First-principles data

Formula, Symmetry, Method, Density of states within about 0.2 eV of the Fermi level [states/eV per atom]
Y3Pd2Al, #123, AM05, 0.643